First-principles data

Calculations on the reaction AsH3(g) + H* → AsH2* + H2(g) (exchange with a surface group; the molecule's H atom bonds to the surface group's H atom, and the rest of the molecule stays on the surface) at a surface P atom on H:In0.5Ga0.5P(001)-2×2 (one H on each dimer, 1.28 nm² cell) with ωB97M-V//r²SCAN+rVV10 (remark: not checked against measurements; one random arrangement of the alloy) yield an adsorption energy before reaction (negative if bound) of -0.39 eV, a reaction energy (from the separated reactants to the separated products) of 0.54 eV, a reaction energy (from the separated reactants to the adsorbed products, before desorption) of 0.49 eV and a desorption energy of the gaseous product of 0.05 eV. Calculations on one CO molecule in phosphorus-doped oxide (PSG) with 1 P per 8 Si (Si32P4O74 cell) with transition-state theory on r²SCAN on r²SCAN+rVV10 geometries (remark: not checked against measurements; the glass is a bond-switching model; uncertain by an order of magnitude or more; a real film may be far more permeable; in some cells what the saddle joins is unconfirmed, or the top is approximate, as no saddle converged) yield a log10 of the permeability in mol/(m s Pa) (dilute gas, 25 °C, median over 5 cells) of -33.2, a log10 of the permeability in mol/(m s Pa) (dilute gas, 200 °C, median over 5 cells) of -26.7, a log10 of the permeability in mol/(m s Pa) (dilute gas, 400 °C, median over 5 cells) of -23.4 and a log10 of the permeability in mol/(m s Pa) (dilute gas, 900 °C, median over 5 cells) of -19.9.